WC predicts that Pb2Sn2SSe3 (Pmm2) (+0.75% uniaxial strain along [010]) has an E_strain of 0.711 meV/atom and a uniaxial tensile stress (negative in compression) of 1.030 GPa.
r2SCAN gives RbBrF2 (P63/mmc) (+1% biaxial strain in the (0001) plane) an E_strain of 0.307 meV/atom and an average in-plane stress (tensile positive) of 0.182 GPa.
PET-OMat-S+D3(BJ) (machine-learned potential) predicts that ZnIn2SnN4 (I-4) (+4.5% shear strain between [100] and [001]) has an E_strain of 8.169 meV/atom and a shear stress σs of 3.952 GPa.
r2SCAN predicts that LiC2O2 (C2/m) (+2% biaxial strain in the (010) plane) has an E_strain of 2.813 meV/atom and an average in-plane stress (tensile positive) of 1.986 GPa.
MS0 predicts that tetragonal InCu2Mg3 (P4/mmm, No. 123) (-1.5% isotropic strain within the (001) plane) (remark: doubtful: the k-mesh, or the interpolation on it, may be too coarse) has an E_strain of 3.360 meV/atom and an average in-plane stress (tensile positive) of -1.743 GPa.
PET-MAD-S 1.6 (machine-learned potential) predicts that IrAg2CuAl4 (P3m1) (-0.8% uniaxial strain along [11-20]) has an E_strain of 0.424 meV/atom and a uniaxial tensile stress (negative in compression) of -1.100 GPa.
MS-PBEl gives orthorhombic disilicon dinitride oxide (Cmc2_1, No. 36) (shear strain of +2.25% between the [001] and [100] directions) an E_strain of 1.209 meV/atom and a shear stress σs of 1.389 GPa.
MACE-MPA-0 (machine-learned potential) predicts that TiRhAs (F-43m) (-1% uniaxial strain along [111]) has an E_strain of 0.670 meV/atom and a uniaxial tensile stress (negative in compression) of -1.222 GPa.
PET-OMAD-S (machine-learned potential) predicts that tetragonal GaPt2Zr2Sb (I-42d, No. 122) (+2.4% uniaxial deformation along [110]) has an E_strain of 6.326 meV/atom and a uniaxial tensile stress (negative in compression) of 4.182 GPa.
rev-vdW-DF2 gives monoclinic AuAg2Na3F6 (C2/m, No. 12) (-1.6% isotropic strain within the (001) plane) an E_strain of 1.759 meV/atom and an average in-plane stress (tensile positive) of -0.858 GPa.
r2SCAN+D3(BJ) predicts that ZrSn2S4Se2 (P3m1) (+1.5% uniaxial strain along [11-20]) has an E_strain of 1.910 meV/atom and a uniaxial tensile stress (negative in compression) of 1.689 GPa.
vdW-DF gives 4H-ZnS (P63mc) (-1% uniaxial strain along [0001]) an E_strain of 0.872 meV/atom and a uniaxial tensile stress (negative in compression) of -1.233 GPa.